Simulation summary

Q: What does r²SCAN+rVV10 give for GaAl3O6 (P-1, No. 2)?
A: The crystal density is 4.29 g/cc, the formation energy ΔEcp relative to the most competing phases is 18 meV per atom and the crystal binding energy relative to isolated atoms is 6.18 eV atom⁻¹.

Q: What does PBEsol+DMFT at 600 K, paramagnetic give for MgFeSb4O12 (Cmmm, No. 65) (double counting: following, bands: pbesol, kelvin: 600)?
A: The Eg (DMFT, paramagnetic) is 0.5 eV, the largest persistent on-site moment along one axis in the paramagnetic DMFT solution is 3.84 μ_B and the largest equal-time local moment ⟨m_z²⟩^(1/2) from dynamical mean-field theory (DMFT) is 3.87 μ_B.

Q: What does hybrid DFT (HSE06) give for Na7BiSn2O10 (C2, No. 5)?
A: The calculated bandgap is 2.06 eV.

Task: estimate the DFT (r2SCAN) result for CrB (Cmcm, No. 63).
Answer: magnetization M 0.00 Bohr magnetons per atom

Task: estimate the DFT (r2SCAN) result for K3NaRu2O8 (C2/c, No. 15).
Answer: magnetization M 0.00 Bohr magnetons per atom

Q: What does r²SCAN+U give for Y2VMoO6 (R3)?
A: The magnetization M is 0.00 Bohr magnetons per atom.

Task: estimate the DFT (r2SCAN) result for MnFe (R-3m).
Answer: crystal density 6.97 g/cc, formation energy ΔEcp relative to the most competing phases 141 meV per atom, crystal binding energy relative to isolated atoms 3.81 eV atom⁻¹ and DOS(EF) 0.64 per eV per atom

Q: What does DFT (r2SCAN) give for Ti12Mn12C5 (F-43m)?
A: The formation energy from the elements is -0.37 eV atom⁻¹.

Q: What does DFT (r2SCAN) give for TiVSi4 (P4/mmm)?
A: The atomic volume is 13.3 Å^3/atom.

Task: estimate the DFT (r2SCAN) result for LaAlO3 (Cmcm).
Answer: formation energy from the elements -3.40 eV atom⁻¹
In the lab, La2Al2O6 (R-3c) shows a formation enthalpy of -3588 kJ/mol (298 K).

Task: estimate the DFT (r2SCAN) result for Al(NO3)3 (P-3c1, No. 165).
Answer: formation energy from the elements -0.75 eV atom⁻¹

Q: What does r²SCAN+rVV10 give for Cs2PbSn (Ibca)?
A: The atomic volume is 45.9 Å^3/atom.

Task: estimate the hybrid DFT (HSE06) result for MnFeF5 (P21/c, No. 14).
Answer: largest local moment 4.17 μ_B, magnetic polarization J 0.00 T and ferromagnetic stabilization energy relative to the lowest competing magnetic order -74 meV per magnetic atom

Q: What does DFT (r2SCAN) give for a (211)-oriented surface of Hf3Ti4Fe16Sb (P-43m, No. 215)?
A: The surface energy is 2.48 J/m2.

Task: estimate the DFT (r2SCAN) result for the (0001) surface of BeCrN2 (R3m) (no spin) (remark: may be polar).
Answer: surface energy 2.63 J/m2

Q: What does classical Monte Carlo in a field (on HSE06's couplings and r²SCAN+U's moments) give for double perovskite NiMnSc2O6 (couplings: orders-hse06, transition: Curie, tesla: 5)?
A: The peak isothermal entropy change in a 5 T field is 24.1 J/(kg K) and the peak isothermal entropy change per unit volume in a 5 T field is 122 mJ/(cm³ K).

Q: What does hybrid DFT (HSE06) give for CdZnSi2As4 (I-4, No. 82)?
A: The formation energy from the elements is -0.22 eV atom⁻¹.

Q: What does DFT (r2SCAN) give for the (311) surface of Fe3Rh4 (C2/m)?
A: The workfunction is 4.73 eV.

Task: estimate the DFT (r2SCAN) result for BaRh2O4 (Fd-3m).
Answer: calculated smallest direct band-gap energy Eg,dir 1.64 eV

Q: What does DFT (r2SCAN) give for Ca2TiVN4 (P4mm, No. 99)?
A: The atomic volume is 13.1 Å^3/atom.

Q: What does r²SCAN+U give for FeGa2AlO6 (P-6m2, No. 187)?
A: The calculated smallest direct band-gap energy Eg,dir is 2.13 eV.

Q: What does r²SCAN+rVV10 give for Th3IrH4O4 (P4/mmm, No. 123)?
A: The atomic volume is 11.9 Å^3/atom.

Q: What does DFT (r2SCAN) give for CoVWN4 (I-4, No. 82)?
A: The atomic volume is 13.0 Å^3/atom.

Q: What does DFT (r2SCAN) give for BaYO(BO3) (P3121)?
A: The crystal density is 4.91 g/cc, the formation energy ΔEcp relative to the most competing phases is 19 meV per atom and the crystal binding energy relative to isolated atoms is 6.70 eV atom⁻¹.

Task: estimate the r²SCAN+rVV10 result for CoIn2Te4 (P-3m1, No. 164).
Answer: bulk modulus 30 GPa

Q: What does r²SCAN+rVV10 give for a (011)-oriented surface of SrHfS4 (P21, No. 4) (remark: may be polar)?
A: The surface energy is 0.67 J/m2.

Q: What does hybrid DFT (HSE06) give for SrNd2Cu2O6 (I4/mmm) (remark: 4f levels left out)?
A: The calculated smallest direct band-gap energy Eg,dir is 3.31 eV.

Task: estimate the r²SCAN+rVV10 result for Mg2WSe5 (P1, No. 1).
Answer: formation energy from the elements -0.92 eV atom⁻¹

Task: estimate the DFT (r2SCAN) result for TiCoBi (F-43m, No. 216).
Answer: calculated smallest direct band-gap energy Eg,dir 1.75 eV

Task: estimate the DFT (r2SCAN) result for Sr2CoSe4 (P4/nmm, No. 129).
Answer: calculated bandgap 0.00 eV

Q: What does DFT (r2SCAN) give for YPON2 (Pnma, No. 62)?
A: The atomic volume is 9.5 Å^3/atom.

Task: estimate the r²SCAN+U result for Mo2O5 (C2/m, No. 12).
Answer: crystal density 3.67 g/cc and formation energy ΔEcp relative to the most competing phases 55 meV per atom